Simulation summary

At the r2SCAN+rVV10 level, monoclinic KZnSbS3 (P21/m) shows an average K Bader charge of 0.83 e, an average Zn Bader charge of 0.91 e, an average Sb Bader charge of 1.30 e and an average S Bader charge of -1.01 e.
According to r2SCAN, tetragonal Ni7AlSb2P2 (I4/mmm) has a width of the hyperbolic frequency range of 0.00 eV and an absorptive part ε_2 of the interband dielectric function averaged from 800 to 2500 nm of 49.
At the r2SCAN level, tetragonal TaFe2Ir (P4/mmm) shows a formation energy of -0.23 eV atom⁻¹.
According to r2SCAN+U, orthorhombic Ga2CrSbO8 (Cmmm) has a calculated direct band gap of 0.70 eV and a calculated band gap with SOC of 0.30 eV.
According to r2SCAN, TaPd8Zn2 (C2/m) has a Zn NQCC (absolute value) of 5.45 MHz and a highest nuclear quadrupole resonance frequency of zinc of 1.61 MHz.
According to r2SCAN, tetragonal Ta3Ge2 (P4/mbm) has a V_zz(Ge) of 6.41 ×10²¹ V/m², a (V_xx − V_yy)/V_zz at the Ge site of 0.40, a Ge NQCC (absolute value) of 30.4 MHz and a highest nuclear quadrupole resonance frequency of germanium of 5.00 MHz.
According to r2SCAN+U, Ag4NiTeO6 (P-1) has a formation energy of -0.77 eV atom⁻¹.
According to r2SCAN, trigonal Zr2MnZn6 (P-3m1) has an average Zr Bader charge of 1.42 e, an average Mn Bader charge of 0.16 e and an average Zn Bader charge of -0.50 e.
At the r2SCAN level, orthorhombic LaFeNi (Imma) shows an elastic constant C44 of 35.6 GPa, an elastic constant C55 of 15.7 GPa and an elastic constant C66 of 18.8 GPa.
According to r2SCAN, the 119Sn Mössbauer spectrum of monoclinic IrAu2Sn4 (C2/m) has a mean IS (vs. CaSnO3 or SnO2) of 2.11 mm/s.
At the r2SCAN+rVV10 level, C13H8CuN4O6 (P-1) shows a formation energy of -0.28 eV atom⁻¹.
According to r2SCAN, ZrRh (Cmcm) has an average Zr Bader charge of 1.63 e and an average Rh Bader charge of -1.63 e.
At the r2SCAN level, orthorhombic Sc3Zr3In2 (Pmmm) shows an average QTAIM atomic volume of Sc of 14.3 Å3, an average QTAIM atomic volume of Zr of 24.0 Å3 and an average QTAIM atomic volume of In of 33.4 Å3.
According to r2SCAN+rVV10, monoclinic AuSnAsTe3 (P21/m) has a hole effective mass along the b axis of 0.14 mₑ, an effective hole mass 12° away from the [101] direction of 0.63 mₑ and an effective hole mass 2° away from the [10−1] direction of 1.1 mₑ.
According to r2SCAN+rVV10, CdSnSCl2 (Cmcm) has a conduction-band effective mass of 0.75 mₑ.
According to r2SCAN, the 99Ru Mössbauer spectrum of monoclinic Sr6GaRu2O12 (C2/m) has a Ru Mössbauer isomer shift with respect to ruthenium metal of -0.11 mm/s, an eQV_zz(Ru) of 0.24 mm/s, a V_zz(Ru) of 3.06 ×10²¹ V/m² and a (V_xx − V_yy)/V_zz at the Ru site of 0.66.
According to r2SCAN+rVV10, monoclinic SbAsSe3 (P21/m) has an E above hull of 102 meV atom⁻¹, a cohesive energy E_c of 2.90 eV atom⁻¹, a crystal density of 5.54 g/cc and a formation energy with SOC of -0.106 eV atom⁻¹.
At the r2SCAN level, tetragonal YPt2Au (P4/mmm) shows an average Y Bader charge of 1.83 e, an average Pt Bader charge of -0.68 e and an average Au Bader charge of -0.46 e.
At the r2SCAN+rVV10 level, monoclinic Cs2BaPb2Se4 (C2/m) shows a calculated direct band gap of 1.38 eV and a calculated band gap with SOC of 1.20 eV.
According to r2SCAN, V2FePt3 (Cmmm) has an unsigned on-site spin magnetic moment (V, w/ SOC) of 1.74 μB and an unsigned on-site spin magnetic moment (Fe, w/ SOC) of 3.13 μB.
At the r2SCAN+U level, monoclinic Ba2Co(OH)6 (P21/c) shows an effective hole mass along a direction tilted 10° from the normal to the b–c plane of 7.9 mₑ, a hole effective mass along the b axis of 15 mₑ and a hole effective mass at 10° from the c axis of 20 mₑ.
At the r2SCAN level, Na4Ga3Ge3O12Br sodalite shows a shear elastic modulus of 20.5 GPa, a Young's modulus E of 54.8 GPa, a Poisson's ratio of 0.34, a crystal density of 3.40 g/cc, a hydrostatic bulk modulus of 56.6 GPa and an A^U of 0.50.
At the r2SCAN level, triclinic Rh2Pd13 (P-1) shows a V_zz(Rh) of 0.86 ×10²¹ V/m² and a (V_xx − V_yy)/V_zz at the Rh site of 0.34.
At the r2SCAN level, monoclinic Sc2MnFeSi2C (Cm) shows an average Sc Bader charge of 1.63 e, an average Mn Bader charge of 0.26 e, an average Fe Bader charge of -0.04 e, an average Si Bader charge of -0.91 e and an average C Bader charge of -1.66 e.
According to r2SCAN+U+rVV10, monoclinic Co(NO3)2·2H2O (P21/c) has an average volume per atom of 9.3 Å³/atom.
At the r2SCAN+rVV10 level, Ba8PdGa2 (C2/m) shows an average Ba Bader charge of 0.68 e, an average Pd Bader charge of -1.63 e and an average Ga Bader charge of -1.91 e.
At the r2SCAN+rVV10 level, CaPt2Bi2 (P21/m) shows a R(450 nm) of 46 %, a R(550 nm) of 47 %, a R(633 nm) of 52 % and a R(650 nm) of 53 %.
At the r2SCAN level, monoclinic Cu2Al6O5(BO3)4 (Cm) shows a net magnetic moment μ of 0.00 μ_B/atom.
According to r2SCAN+rVV10, Sr2CeThP4 (P2/m) has a shortest Ce–P bond length of 2.87 Å, a shortest Th–P bond length of 2.91 Å and a shortest Sr–P bond length of 3.10 Å.
According to r2SCAN+rVV10, AgTe5 (Cmcm) has a B_0 of 52 GPa.
At the r2SCAN+rVV10 level, orthorhombic CoTaSe4 (Pmn21) shows a plasma frequency of 0.48 eV, a root-mean-square Fermi velocity of 1.51 ×10⁵ m/s, a resistivity–mean free path product (ρλ) of 359 ×10⁻¹⁶ Ω m², a plasma frequency along the direction where it is lowest of 0.18 eV, a maximum Drude plasma frequency of 0.74 eV and a ρλ product along the best axis of 165 ×10⁻¹⁶ Ω m².
At the r2SCAN+U level, monoclinic SmCoB5O10 (P21/c) (remark: 4f levels left out) shows a calculated electronic band gap of 3.90 eV.